gaseous Mo(cod)(CO)2⁺, doublet, cation of: dicarbonyl(1,5-cyclooctadiene)molybdenum
functional: ωB97X-D3(BJ)
Hirshfeld charge of the molybdenum atom: 0.57 e
Hirshfeld charge on the 1,5-cyclooctadiene ligand: 0.34 e
lowest sum of C and O Hirshfeld charges within one carbonyl ligand: -0.02 e
highest sum of the C and O Hirshfeld charges within one carbonyl ligand: 0.11 e
Hirshfeld spin density on Mo: 0.81
Hirshfeld spin population on the 1,5-cyclooctadiene ligand: 0.06